Computed values

Calculations on the reaction Si-O + H2S → Si-SH + H-O of one molecule with one Si-O bond in amorphous La2Si2O7 (at one 1.61 Å bond picked for a low transition state, with the attacked Si bonded to 4 O, and the leaving O to 1 Si and 2 La at angles of 99° and 109° to the bond) with r2SCAN+rVV10 (remark: a learned potential made the glass; other bonds change too; the attacked bond doesn't fully break) yield a zero-point correction to the transition-state energy (relative to the free gas and the empty glass) of 0.04 eV and a zero-point correction to the reaction energy (from the free gas and the empty glass) of 0.17 eV.
Calculations on the reaction Hf-O + NH3 → Hf-NH2 + H-O of one molecule with one Hf-O bond in non-crystalline Hf2Si2O5N2 (at one 1.96 Å bond picked for a low product, with the attacked Hf bonded to 6 O, and the leaving O to 2 Hf at an angle of 147° to the bond) with r2SCAN+rVV10 (remark: a learned potential made the glass; other bonds change too; the attacked bond doesn't fully break) yield a zero-point correction to the transition-state energy (relative to the free gas and the empty glass) of -0.01 eV and a zero-point correction to the reaction energy (from the free gas and the empty glass) of 0.07 eV.